First-principles data

| Crystal | Symmetry | Case | Method | Remark | Result |
|---|---|---|---|---|---|
| pristine anatase TiO$_2$(101) | - | ordered monolayer of the thiol C18H38S (R-SH → RS* + H*, R = octadecyl, H* on a surface anion), 5.17 molecules/nm², 2 per cell | BEEF-vdW on rev-vdW-DF2 geometries | this kind of calculation missed its lab check; such changes were mostly too negative; not every molecule is bonded to the surface; protons moved, so the layer isn't quite the equation's product | change in work function after coating, taken as the vacuum-level step with band bending neglected -1.41 eV |
| gaseous ScMe3⁻ | - | doublet, anion of: trimethylscandium | ωB97X-D3(BJ) | - | Hirshfeld charge on Sc 0.15 e; q$_{Hirshfeld}$ per Me ligand -0.39 e; Hirshfeld ρ$_s$(Sc) 0.90; Hirshfeld N$_α$ − N$_β$ for each methyl ligand 0.04 |
| an isolated pair of neutral P and Sn atoms | - | lowest electronic state found, relative to the separate atoms | scalar-relativistic MP2 | not checked against measurements | interaction energy at a separation of 0.25 Å 8006.9 eV; interaction energy at a separation of 0.3 Å 5342.6 eV; interaction energy at a separation of 0.35 Å 3699.1 eV; interaction energy at a separation of 0.4 Å 2598.2 eV; interaction energy at a separation of 0.45 Å 1874.7 eV; interaction energy at a separation of 0.5 Å 1388.5 eV |
| SiHOC(CH$_3$)(CHC(CH$_3$)(O)) adsorbate on Cu(111) | - | - | rev-vdW-DF2 | this method missed its lab check | ΔE$_{form}$ (ref. CH$_4$(g), H$_2$O(g), SiH$_4$(g), H$_2$(g)) 4.37 eV |
| gas-phase dipolar dissociation e⁻ + IrH(CO)$_2$ → IrH(CO)⁻ + CO⁺ + e⁻ | - | - | ωB97M-V//ωB97X-D3(BJ) | not checked against measurements; includes a large, rough spin-orbit shift | reaction threshold energy from thermochemistry at 0 K 14.11 eV |
| surface reaction CH$_3$C(CH)NCCH_ads → CH$_3$C(C)NCCH_ads + H_ads on CoSi(100), Co/Si termination | - | - | r²SCAN+rVV10//rev-vdW-DF2 | not checked against measurements; the slab's lower magnetic state isn't used | reaction energy for separately adsorbed reactants and products 0.51 eV |
| am-InGaZnO$_4$ | - | O atom (bonded to 3 In and 1 Ga; 3.18 Å from the defect) at interstitial H (charge -1; as a hydroxyl; nearest metals Zn at 2.5 Å, Zn at 2.6 Å, In at 2.6 Å, In at 2.8 Å and Ga at 2.9 Å) | DFT (r2SCAN) | not checked against measurements; a learned potential made the glass; metals trap two of the electrons, and in HSE06 such forms are almost never as stable as charge +1; includes a lasting rearrangement of the glass; without the cell's charged background, about 0.2 eV higher per unit of positive charge; with the core hole its sign may differ | O 1s XPS binding energy shift (initial-state approximation) referenced to the mean of all O sites in the defect-free film 0.26 eV; O 1s binding energy shift in the initial-state approximation, relative to the same atom without the defect -0.11 eV |
| a-InGaZnO (In:Ga:Zn = 1:4:1) | - | Ga atom (bonded to 5 O; 3.62 Å from the defect) at an O vacancy (charge +2; the missing O was bonded to 2 In and 1 Ga; nearest metals Ga at 2.2 Å, In at 2.5 Å, In at 2.6 Å, Ga at 3.1 Å and In at 3.4 Å) | DFT (r2SCAN) | not checked against measurements; a learned potential made the glass; without the cell's charged background, about 0.2 eV higher per unit of positive charge; with the core hole its sign may differ | Ga 1s XPS binding energy shift (initial-state approximation) referenced to the mean of all Ga sites in the defect-free film 0.41 eV; Ga 1s binding energy shift in the initial-state approximation, relative to the same atom without the defect 0.15 eV |
| tetragonal (P42/nmc) HfO$_2$ with Ce on 12.5% of the cation sites, the dopants occupying adjacent cation planes in turn, normal to the c axis of the polar phase | - | unstrained Hf$_{28}$Ce$_4$O$_{64}$ supercell | DFT-PBEsol | the tetragonal cell is distorted, and is tetragonal only on average | short lattice constant of the pseudocubic cell 5.119 Å; intermediate pseudocubic lattice parameter 5.131 Å; longest pseudocubic lattice parameter 5.154 Å |
| La$_2$Li$_2$Si$_3$ | Cmcm | r2SCAN-relaxed structure, a < c < b | r²SCAN + spin-orbit coupling + Boltzmann transport with a constant relaxation time | the same calculation in r2SCAN missed its lab check on Hall coefficients for a constant mean free path; the mean Hall coefficient's sign depends on the scattering that is assumed; so anisotropic that a polycrystal's value can lie far from the mean | weak-field ordinary Hall coefficient at 295 K with the magnetic field along the a axis -22.9 ×10⁻¹⁰ m³/C; ordinary Hall coefficient R$_0$ at 295 K in a weak field parallel to b (negative for electron-like carriers) 36.3 ×10⁻¹⁰ m³/C; ordinary part of the weak-field Hall coefficient at 295 K for H//c (R$_H$ < 0 if electron-like) 25.3 ×10⁻¹⁰ m³/C; direction-averaged initial slope dρ_H/dB of the ordinary Hall resistivity at 295 K (negative if electron-like) 12.9 ×10⁻¹⁰ m³/C |
| near-interface Si dangling-bond defect (two Ge neighbors, one O neighbor) in HfO$_2$/SiO$_2$/strained Si$_{0.75}$Ge$_{0.25}$(001) (lattice-matched in plane to Si) | - | 0.4 Å into the Si0.75Ge0.25 from interface 4, the lower (001) face of Si0.75Ge0.25 against SiO2, total charge 0, reaction: Si-H + HF → Si-F + H2 | HISS | one path at one site in one model; the molecule starts bonded to another atom; an end point may not be fully relaxed; not checked against measurements | E$_{rel}$ of the initial state (ref. charge-neutral passivated site alone and free HF) -0.66 eV |
| NTi | Fm$\bar{3}$m | Cl trapped at a vacancy of Ti, Cl with 6 N and 4 Ti neighbors, incl. vacancy formation, μ_Cl from HCl with H$_2$ released, μ_Ti from pure Ti | RPBE on rescaled r²SCAN geometries | not checked against measurements | E$_{sol}$ (no ZPE) 9.70 eV; impurity solution energy after r2SCAN zero-point correction 9.72 eV |